Calculated properties

Formula  System  Theory  Remark  Be 1s initial-state CLS vs. defect-free bulk [eV]  Screening contribution to the Be 1s binding-energy shift with respect to the pristine crystal [eV]
wurtzite BeO  B-for-Be substitution, charge +1, atom: Be with 4 O at 1.63 to 1.72 Å, 2.7 Å from the defect  r2SCAN ΔSCF  such values missed their lab check, which had only other elements; functionals differ on Be's initial-state shifts  0.81  0.00